First-principles data

scalar-relativistic r2SCAN predicts that the isolated neutral Be–Ag diatomic system (lowest electronic state found, relative to the separate atoms) (remark: not checked against measurements) has an interaction energy (0.125 Å apart) of 8637.8 eV, an interaction energy (0.15 Å apart) of 6267.9 eV, an interaction energy (0.2 Å apart) of 3708.8 eV, an interaction energy (0.25 Å apart) of 2385.2 eV, an interaction energy (0.3 Å apart) of 1580.9 eV and an interaction energy (0.35 Å apart) of 1077.6 eV.

rev-vdW-DF2 predicts that an adlayer of atomic Cl on Al/Co-terminated CoAl(110) (0.91 nm² cell) (remark: not checked against measurements) has a mean formation energy per adsorbate (9.9 per nm², against Cl2(g)) of -1.92 eV.

optB88-vdW//PBE0-D3(BJ) predicts that the gas-phase reaction Al(C2H5)2(MeCp) → AlH(C2H5)(MeCp) + C2H4 (remark: the same calculation in ωB97M-V missed its lab check) has a reaction enthalpy at 298 K of 104.3 kJ/mol.

ωB97M-V//ωB97X-D3(BJ) predicts that gaseous SiOCl(OH) (name: chloro(hydroxo)oxosilicon) has a change in the cation's energy on relaxing from the neutral's geometry of -0.59 eV and a change in the anion's energy on relaxing from the neutral's geometry of -1.04 eV.

HSE06 ΔSCF on r2SCAN geometries predicts that As on Si's site next to interstitial F in diamond cubic Si in Fd-3m (charge 0, atom: F with 1 Si at 1.78 Å, part of the defect) (remark: such values missed their lab check, which had only other elements; one k-point can split like atoms by about 0.3 eV) has a core-level F 1s binding-energy shift (relative to interstitial F at charge +1) of -3.69 eV.

B3LYP-D4/C-PCM with no outer waters predicts that aqueous [Fe(CH3N5)(OH)(H2O)4]²⁺ (octahedral, sextet, ligand bound by 1 ring N, protonated at ring N; ligand, in any protonation state: 5-aminotetrazolate) has a bond length from Fe to the ligand's ring N of 2.098 Å, a bond length from Fe to hydroxide of 1.839 Å, a shortest bond length from Fe to water of 2.099 Å and a longest bond length from Fe to water of 2.152 Å.

harmonic transition-state theory on rev-vdW-DF2 predicts that the reaction SiI4* → SiI3* + I* on Si-terminated tetragonal MoSi2(112) (remark: this method missed its lab check on barriers; an adsorbate has partly split; the saddle is mainly another motion than the bond's breaking) has a log10 of the forward rate constant in s⁻¹ (200 °C) of 5.2, a log10 of the forward rate constant in s⁻¹ (300 °C) of 6.4 and a log10 of the forward rate constant in s⁻¹ (400 °C) of 7.3.

RPBE//rev-vdW-DF2 predicts that the reaction MoO2Br2* + Zn* → MoO2Br* + ZnBr* on Mo(110) precovered with 14.3 Zn per nm² (1.12 nm² cell) (remark: the barrier may be too low, as DFT didn't follow the whole path; DFT didn't follow the whole path) has an activation barrier from the separately adsorbed reactants of 0.07 eV.

r2SCAN+rVV10//rev-vdW-DF2 predicts that the reaction SiH4* + Br* → SiH3* + HBr* on Si-terminated tetragonal WSi2(112) (remark: the same calculation in rev-vdW-DF2 missed its lab check) has an activation barrier from the separately adsorbed reactants of 1.38 eV.

DFT-LDA predicts that monoclinic ZrO2 (P21/c) (clamped to the polar phase's (111) plane at -1% biaxial strain, in its own lowest orientation) (remark: not checked against measurements; the monoclinic phase is strongly distorted) has a mean static permittivity (at fixed strain) of 23.5, a static permittivity normal to the film (at fixed strain, with its long axis at about 55° to the film's normal, its twofold axis at about 55° to the film's normal and the normal within its acute angle) of 22.2, a mean optical permittivity of 5.30, a lowest principal static permittivity (at fixed strain) of 17.4, a middle principal static permittivity (at fixed strain) of 22.8 and a highest principal static permittivity (at fixed strain) of 30.4.

r2SCAN+rVV10 gives the reaction O-H* + Ru(tmm)(CO)3 → O-Ru(CO)3(tmm·H)* (Ru(tmm)(CO)3 = tricarbonyl(trimethylenemethane)ruthenium) at a full inhibitor layer of acetic acid (bound by AcOH + OH* → C2H3O2* + H2O; 5.7 per nm²), less one molecule per cell, on wurtzite CoO(0001) with 5.7 bridging OH per nm² (a model of native cobalt oxide) (1.40 nm² cell) (remark: an unconfirmed saddle) a Bader charge of the reacting O atom at the transition state of -1.19 e, a Bader charge of the reacting H atom at the transition state of 0.56 e, a Bader charge of the reacting Ru atom at the transition state of 0.99 e and a Bader charge of the reacting C atom at the transition state of -0.11 e.

r2SCAN-D4//ωB97X-D3(BJ) predicts that the gas-phase dissociative electron attachment e⁻ + SbH2(OiPr) → SbH(OiPr) + H⁻ (remark: not checked against measurements) has a thermochemical threshold energy at 0 K of 1.94 eV.

HISS + transition-state theory with a kT/h prefactor gives a near-interface Si dangling bond backed by three Si, HfO2 on Si(001) (0.7 Å into the Si from interface 2, the lower (001) face of Si against HfO2, total charge 0, reaction: Si• + HCl → Si-Cl + H) (remark: one path at one site in one model; the bonds that change differ from those named; the released atom ends up bonded, not free; an end point may not be fully relaxed; the products have a lower arrangement; not checked against measurements) a log10 of the zero-point-corrected reverse rate per second (at 125 °C) of -1.6 and a log10 of the zero-point-corrected reverse rate per second (at 400 °C) of 4.6.

transition-state theory on rev-vdW-DF2//r2SCAN+rVV10 predicts that the reaction [C2H3O2]* + HfI4 → I* + [C2H3O2]HfI3 at a full inhibitor layer of acetic acid (bound by AcOH + OH* → C2H3O2* + H2O; 3.4 per nm²), less one molecule per cell, on amorphous SiO2 with 4.1 OH per nm² (1.45 nm² cell, gas at 10 Pa) (remark: not checked against measurements; one patch of a glass that a learned potential made; the slab has a lower form; with estimated vibrations) has a log10 of the net rate per site in s⁻¹, ignoring competing reactions (150 °C) of -7.2, a log10 of the net rate per site in s⁻¹, ignoring competing reactions (250 °C) of -6.0 and a log10 of the net rate per site in s⁻¹, ignoring competing reactions (350 °C) of -5.2.

DFT (PBEsol) gives the A step (close-packed, with a square microfacet) on the (111) surface of Rh in Fm-3m (unreconstructed, one layer high, from the vicinal (223) surface with terraces 10.8 Å wide, for the Rh atom with 7 neighbours within 3.20 Å) an outward displacement from the bulk site (normal to the vicinal surface) of -0.12 Å, a mean change in its bond lengths from the bulk of -1.8 % and a centre of its occupied d states (relative to the Fermi level) of -2.30 eV.

DD-PBE0 on HSE06 geometries predicts that the Fe_Ga–V_Ga center in wurtzite GaN (charge -2, spin 3, about C1 symmetry) has a net spin on all the Fe atoms of 4.01 electrons, a net spin on all the Ga atoms of 0.11 electrons and a net spin on all the N atoms of 1.88 electrons.